First-principles data

Task: estimate the DD-RSH-CAM result for C4H2N4S4 [C2/c] (at 6 GPa).
Answer: calculated smallest direct gap 5.073 eV